bare cubic TaN(100), distorted, surface Ta atom (bonded to 5 N, and to O of the adsorbate; 0.5 Å below the adsorbate-free surface's top heavy atom; one of 4 alike) beside intact adsorbed Ti(OiPr)4, coverage 0.65 per nm² / r2SCAN ΔSCF on r2SCAN+rVV10 geometries (remark: its lab check passed, but had no case like this; the thin slab distorts; the surface is metastable, as it has a lower form; the slab is probably too thin, so it may be 0.4 eV off) / core-level Ta 4f7/2 binding-energy shift (relative to the substrate's own line) -0.07 eV / initial-state part of the Ta 4f7/2 shift (relative to the substrate's own line) -0.22 eV / final-state (screening) part of the Ta 4f7/2 shift (relative to the substrate's own line) 0.15 eV
clean (0001) surface of β-Si₃N₄, Ta atom (bonded to 5 Cl, and to N of the surface) of intact adsorbed TaCl5, adsorbed at a surface density of 0.67 × 10¹⁴ per cm² / HSE06 ΔSCF on r2SCAN+rVV10 geometries (remark: not checked against measurements; the surface is metastable, as it has a lower form; partly dissociated, with a bond stretched by over 18%; less sure, as electrons probably drifted into a level that the hole pulls down; less sure for a transition metal in a compound) / core-level Ta 4f7/2 binding-energy shift (relative to Ta bonded to 5 Cl in gaseous TaCl5) -1.45 eV
amorphous Al2O3 with 7.2 OH per nm², Ta atom (bonded to 4 N, and to O of the surface) of intact adsorbed Ta(NtBu)(NEt2)3, coverage 0.45 per nm² / r2SCAN ΔSCF on r2SCAN+rVV10 geometries (remark: not checked against measurements; one small patch, and a learned potential made the glass; the surface is metastable, as it has a lower form; at best metastable, as a reacted form is lower; less sure for a transition metal in a compound) / core-level Ta 4f7/2 binding-energy shift (relative to Ta bonded to 4 N in gaseous Ta(NtBu)(NEt2)3) -0.08 eV / initial-state part of the Ta 4f7/2 shift (relative to Ta bonded to 4 N in gaseous Ta(NtBu)(NEt2)3) 0.61 eV / final-state (screening) part of the Ta 4f7/2 shift (relative to Ta bonded to 4 N in gaseous Ta(NtBu)(NEt2)3) -0.69 eV
hydroxylated monoclinic HfO2(001), with 7.6 bridging OH per nm², Ta atom (in C8H24N4Ta; bonded to 4 N, and to 3 O of the surface) of the adsorbed product of the step O-H* + Ta(NMe2)5 → O-Ta(NMe2)4* + HNMe2, coverage 0.95 per nm² / r2SCAN ΔSCF on r2SCAN+rVV10 geometries (remark: not checked against measurements; the product may have lower forms; less sure for a transition metal in a compound) / core-level Ta 4f7/2 binding-energy shift (relative to Ta bonded to 5 N in gaseous Ta(NMe2)5) 1.06 eV / initial-state part of the Ta 4f7/2 shift (relative to Ta bonded to 5 N in gaseous Ta(NMe2)5) 2.05 eV / final-state (screening) part of the Ta 4f7/2 shift (relative to Ta bonded to 5 N in gaseous Ta(NMe2)5) -0.99 eV